DFT results

[r²SCAN+rVV10] WReTe2 (P-4m2): ħω_p (max) = 3.67 eV, plasma frequency ratio (largest/intermediate) = 1.0